First-principles data

1. silver indium disulfide [Pmm2, orthorhombic]: DFT (PBEsol) calculated density 5.000 g/cm^3, average nearest-neighbor distance ⟨d_NN⟩ 2.489 Å [experiment: AgInS2 (laforetite, I-42d): density = 4.92 g/cm³ (given as specific gravity)]